Simulation summary

compound  case  theory  remark  oxygen K-edge absorption threshold shift ΔE relative to the same atom in the absence of the defect [eV]  O K-edge absorption centroid shift relative to the same atom without the defect [eV]
non-crystalline InGaZnO<sub>4</sub>  O atom (of a hydroxyl; neighbours Ga at 1.89 Å (which has 4 O), Zn at 2.03 Å (4 O); H at 0.984 Å; 0.98 Å from the defect) at interstitial H (charge +1; as a hydroxyl; nearest metals Ga at 2.3 Å, Ga at 2.4 Å, Zn at 2.6 Å, Zn at 2.6 Å and Ga at 2.9 Å)  r2SCAN with half a core hole  such values missed their lab check; a learned potential made the glass  1.84  1.00